r2SCAN meta-GGA predicts that a Zn atom (with a share of the trapped electrons; neighbours O at 2.02, 2.04 and 2.08 Å; nearest metal In at 2.63 Å; 2.39 Å from the defect) at interstitial H (charge -1; as a hydroxyl; nearest metals Ga at 2.2 Å, Zn at 2.4 Å, Ga at 2.4 Å, In at 2.9 Å and Ga at 3.0 Å) in amorphous InGaZnO4 (remark: a learned potential made the glass; metals trap two of the electrons, and in HSE06 such forms are almost never as stable as charge +1; includes a lasting rearrangement of the glass) has a change in atomic-sphere s occupancy Δns (same atom, with the defect minus without) of 0.08.